Computed values

| formula | system | method | remark | ⁷¹Ga quadrupole coupling constant (C_Q) [MHz] |
|---|---|---|---|---|
| amorphous InGaZnO4 of low density (4.75 g/cm³) | Ga atom (bonded to 4 O; 3.54 Å from the defect) at an O vacancy (charge +2; the missing O was bonded to 1 In, 1 Ga and 1 Zn; nearest metals Zn at 1.7 Å, In at 2.3 Å, Ga at 2.3 Å, Ga at 3.3 Å and Zn at 3.5 Å) | LAK on r²SCAN geometries | such values missed their lab check; a learned potential made the glass | -12.3 |